Computed values

Crystal  Symmetry  System  Functional  Remark  ω_max(Γ) [1/cm]
α-diplatinum silicide  -  under biaxial strain of -1.2% in the (100) plane  HSE12  without LO-TO splitting  344
YAlO3  P21/m  -  r2SCAN  without LO-TO splitting  784
Pt3Mo  Pmmn  under biaxial strain of +0.8% in the (100) plane  PET-OMat-S (machine-learned potential)  without LO-TO splitting  187
CdAu2SiTe4  I-42m  -  r2SCAN  without LO-TO splitting  330